α-Al2O3 (R-3c), interstitial Fe, charge +1, spin 3/2, about Ci symmetry; DD-PBE0 on HSE06 geometries; spin population summed over all Al atoms -0.03 electrons; spin population summed over all Fe atoms 2.80 electrons; spin population summed over all O atoms 0.24 electrons